Computed values

1. monoclinic MoNaSi<sub>2</sub>O<sub>6</sub>(11-1) surface (space group C2/c, monoclinic): r2SCAN ionization energy 4.54 eV